First-principles data

When AlZnY [P63mc, #186] is calculated with GGA-PBEsol, the intrinsic resistivity at 300 K is 18.7 μΩ·cm.
We ran r²SCAN on Ga2ZrMg [P4/mmm, #123] and found that its intrinsic resistivity at 300 K is 9.3 μΩ·cm.
We ran r²SCAN on Be7Os2LiSi2 [P3m1, #156] and found that its intrinsic resistivity at 300 K is 40.2 μΩ·cm.
When ditantalum silicide [I4/mcm, #140] is calculated with GGA-PBEsol, the intrinsic resistivity at 300 K is 37.3 μΩ·cm. Measurements on it find a resistivity of 124 μΩ cm (C16).